DFT results

When the (110) surface of RuPt5 (P4/mmm) (7.7 Å film) is calculated with r2SCAN+SOC, the work function φ is 5.5 eV.

We ran mBEEF on a gallium-on-silicon substitution (Ga_Si) in V3Si (#5) (site fraction 1/8) and found that its near-Fermi-level density of states (DOS, window half-width ≈ 0.4 eV) is 0.885 states/eV per atom.

We ran r2SCAN+SOC on the (1 1 0) face of MgRhSb (#216) (t_film = 8.7 Å) and found that its work function φ is 4.1 eV.

We ran r2SCAN+rVV10 on the (110) surface of NbPd2 (I4/mmm) (7.1 Å film) and found that its work function φ is 4.7 eV.